Calculated properties

ZrTiN2 (P-6m2), (11-20) surface, 4.6 Å film | PBEsol | surface energy 2.89 J/m2
monoclinic Au5Ag(110) surface (No. 12), film thickness 5.4 Å | r2SCAN (remark: doubtful: it includes the strain energy of another functional's geometry) | surface energy 1.10 J/m2
orthorhombic yttrium(III) fluoride(010) surface (No. 62), film thickness 6.9 Å | PBE | mean distance to the nearest neighbour 2.220 Å | distance between the film's outermost nuclei 5.913 Å | shortest distance between two atoms 2.184 Å
cubic Li8Na4Hg3Pb (No. 221) | AM05 (remark: doubtful: it includes the strain energy of another functional's geometry) | formation energy -0.19 eV/atom
Hf2ZrC3 (P-3m1), (10-10) surface, 8.6 Å film | PBE | mean distance to the nearest neighbour 2.200 Å | distance between the film's outermost nuclei 7.206 Å | shortest distance between two atoms 2.137 Å
L10 NiZn(110) surface (No. 123), film thickness 9.6 Å | WC (remark: doubtful: it includes the strain energy of another functional's geometry) | surface energy 1.91 J/m2
orthorhombic disilver sulfate(001) surface (No. 70), film thickness 15.3 Å | PBE | ionization energy 6.09 eV
cubic potassium hexafluorochromate(IV) | HSE06 | largest spin moment on one atom 2.015 μB